{"compound": "YSc4N5(100) surface", "space_group": "I4/m", "system": "14.4 Å film", "method": "HSE06 hybrid DFT", "calculated band gap [eV]": 1.2}